Calculated properties

According to PBEsol on HSE06 geometries, W(Zr) in monoclinic zirconium dioxide in P21/c (charge 0, spin 1, about C1 symmetry, nucleus: Zr with 7 O at 2.06 to 2.26 Å, 3.45 Å from the atom with the most spin) (remark: hardly checked against measurements for such a metal; the isotropic part is numerically unsure by about 3 MHz; the isotropic part lacks core polarization) has a ⁹¹Zr isotropic hyperfine coupling constant of -6.57 MHz.